Computed values

crystal  space group  case  theory  remark  result
YNi4Ge  Cmmm  (010) surface  r²SCAN  on the Ni side of (010), with the saddle 0.08 eV below the gas  r2SCAN activation energy for NH3 dissociation from the gas phase 0.00 eV
Ca3AgSi3  C2/m, monoclinic  (20-1) surface  r²SCAN  on (20−1), N next to Ca, H to Ca and Si  r2SCAN activation energy for NH3 dissociation from the gas phase 0.08 eV; activation barrier Ea for NH3(ads) dissociation calculated with the r2SCAN functional 0.92 eV; r2SCAN transition-state energy for NH3 dissociation 0.08 eV; r2SCAN dissociative adsorption energy of NH3 (adjacent fragments) -0.78 eV
Y4SiTe3  Cmmm  (201) surface  r²SCAN  on (201), N next to Y, H to Si and Y  r2SCAN activation energy for NH3 dissociation from the gas phase 0.03 eV; activation barrier Ea for NH3(ads) dissociation calculated with the r2SCAN functional 1.07 eV; r2SCAN transition-state energy for NH3 dissociation 0.03 eV; r2SCAN dissociative adsorption energy of NH3 (adjacent fragments) -0.64 eV
ThGeO  Pmmm, orthorhombic  (130) surface  r²SCAN  on (130), with the saddle 0.29 eV below the gas  r2SCAN activation energy for NH3 dissociation from the gas phase 0.00 eV
Li4SrO  P4/nmm, tetragonal  (001) surface  r²SCAN  on the SrO side of (001), with the saddle 0.24 eV below the gas  r2SCAN activation energy for NH3 dissociation from the gas phase 0.00 eV
Sr4Zn2Ge  Pnma  (101) surface  r²SCAN  on the first side of (101), with the saddle 0.22 eV below the gas  r2SCAN activation energy for NH3 dissociation from the gas phase 0.00 eV
CrB-type NiB  -  (111) surface  r²SCAN  on (111), nearest to B and Ni  r2SCAN activation energy for NH3 dissociation from the gas phase 0.18 eV; activation barrier Ea for NH3(ads) dissociation calculated with the r2SCAN functional 1.08 eV; r2SCAN transition-state energy for NH3 dissociation 0.18 eV
VAs  P6_3/mmc, hexagonal  (10-10) surface  r²SCAN  on (10−10), with the saddle 0.17 eV below the gas  r2SCAN activation energy for NH3 dissociation from the gas phase 0.00 eV